r2SCAN+rVV10 gives HgMnSe2 in R-3m a Hg 5d PDOS at E_F (states/eV/Hg atom) of 0.002, a Mn 3d PDOS at E_F (states/eV/Mn atom) of 0.097 and a Se 4p PDOS at E_F (states/eV/Se atom) of 0.25.
DFT-r2SCAN gives Ga₂Ba₄NaB₈O₁₈Br₃ in P4₂nm an electron effective mass in the ab plane of 0.53 m_0 and a m_e* along c of 0.56 m_0.
DFT-r2SCAN predicts that SnNi₅As₂ in Immm has a mean atomic volume of 13 Å³ per atom.
DFT-r2SCAN predicts that LiInRh4O8 in F-43m has a valence-band separation E_v1 − E_v2 of 0.00 eV.
DFT-r2SCAN predicts that IrRu₄La₂B₄ in Fmmm has a shear modulus of 82.7 GPa, an E of 216 GPa, a Poisson ratio of 0.31, a crystallographic density D_x of 9.64 g/cm^3, a bulk modulus B of 187 GPa and a universal elastic anisotropy index of 0.17.
DFT-r2SCAN predicts that Zn₁₁Gd₃ in Immm has a hyperbolic window width of 0.00 eV and an absorptive part ε_2 of the interband dielectric function averaged from 800 to 2500 nm of 45.
r2SCAN+rVV10 gives YTe₂Se in Cmcm a density of states at the Fermi energy including spin-orbit interaction of 0.16 per eV per atom.
r2SCAN+rVV10 gives Pr6RuBr10 in P-1 a stiffness matrix element C24 of 2.7 GPa, a stiffness matrix element C25 of -0.5 GPa, a stiffness matrix element C26 of -8.7 GPa, a stiffness matrix element C34 of -9.7 GPa, a stiffness matrix element C35 of -5.6 GPa and a stiffness matrix element C36 of 2.9 GPa.
DFT-HSE06 predicts that AcNiSb in P63/mmc has a theoretical band gap including spin-orbit coupling of 0.00 eV.
DFT-r2SCAN gives Hf₆ScN₈ in Fm3̄m a reflectivity at 450 nm of 11 %, a reflectivity at 550 nm of 19 %, a reflectivity at 633 nm of 28 % and a reflectivity at 650 nm of 30 %.
r2SCAN+rVV10 gives C26H32B2N2P2 in P-1 an effective mass of holes at 21° to the ac-plane normal of 9.9 m_0, a m*_h (17° off [101]) of 16 m_0 and a m*_h (19° off [101̄]) of 24 m_0.
DFT-r2SCAN predicts that Pd₄Y₃Si₄ in Immm has an ε_2^inter(0.5 eV) of 33, an ε_2^inter(0.75 eV) of 20, an ε_2^inter(1 eV) of 16, an ε_2^inter(1.25 eV) of 19, an ε_2^inter(1.5 eV) of 18 and an ε_2^inter(2 eV) of 17.
DFT-r2SCAN gives CuPt₄Ca₂As₃ in P4̄m2 a Ca 3d PDOS at E_F (states/eV/Ca atom) of 0.26, a Pt 5d PDOS at E_F (states/eV/Pt atom) of 0.41, a Cu 3d PDOS at E_F (states/eV/Cu atom) of 0.14, an As 4s PDOS at E_F (states/eV/As atom) of 0.056 and an As 4p PDOS at E_F (states/eV/As atom) of 0.41.
DFT-r2SCAN predicts that AgIrSr₃ in C2/m has a bulk resistivity times mean free path along the axis where the product is largest of 51.2 ×10⁻¹⁶ Ω m² and a transport spin polarization of -10 %.
r2SCAN+rVV10 gives Ba₆PTe₂Br₃ in C2/m a formation enthalpy of -2.0 eV atom⁻¹.
r2SCAN+rVV10 gives CeLiRbCl₆ in P3̄1c a number of electrons in occupied 4p states per Rb atom of 6.0, an occupied Rb 4p band center relative to the valence band maximum of -7.96 eV, a number of electrons in occupied 5d states per Ce atom of 2.0, a number of electrons in occupied 4f states per Ce atom of 0.9, an occupied Ce 4f band center relative to the valence band maximum of -0.51 eV and a number of electrons in occupied 3p states per Cl atom of 5.5.
DFT-r2SCAN predicts that TaY₂La₃N₆ in C2/m has a closest Ta–N contact distance of 2.19 angstrom, a closest Y–N contact distance of 2.43 angstrom and a closest La–N contact distance of 2.54 angstrom.
DFT-r2SCAN predicts that Hf₃CAs in Cmcm has a Hf 5d PDOS at E_F (states/eV/Hf atom) of 0.51, a C 2p PDOS at E_F (states/eV/C atom) of 0.071, an As 4s PDOS at E_F (states/eV/As atom) of 0.008 and an As 4p PDOS at E_F (states/eV/As atom) of 0.065.
DFT-r2SCAN gives GaAuY in Imm2 a stiffness matrix element C11 of 197 GPa, a stiffness matrix element C12 of 49.0 GPa, a stiffness matrix element C13 of 85.3 GPa, a stiffness matrix element C22 of 152 GPa, a stiffness matrix element C23 of 55.3 GPa and a stiffness matrix element C33 of 184 GPa.
DFT-HSE06 predicts that V₂Ba₃O₇ in I4/mmm has a magnitude of the largest V magnetic moment within atomic spheres of 0.77 μB.
DFT-r2SCAN predicts that Ga₄Ir₅Y₂ in Fmmm has an ε_2^inter(3 eV) of 10 and an ε_2^inter(5 eV) of 7.4.
DFT-r2SCAN gives Y2MoO6 in C2/c a pressure derivative of the band gap of -22.5 meV/GPa, a theoretical volume deformation potential of the band gap a_V of 2.81 eV, a theoretical derivative of the smallest direct gap with respect to ln V of 2.81 eV and a bulk modulus B of 124 GPa.
r2SCAN+rVV10 gives Sc₂Te₅O₁₃ in P1̄ a number of electrons in occupied 2p states per O atom of 5.0 and an occupied O 2p band center relative to the valence band maximum of -2.84 eV.
DFT-r2SCAN gives PbCuGd in P6₃mc a density of states at the Fermi energy including spin-orbit interaction of 0.10 per eV per atom.